{"compound": "Fe2CoGa", "space_group": "F-43m", "method": "BEEF-vdW", "formation energy [eV per atom]": -0.1}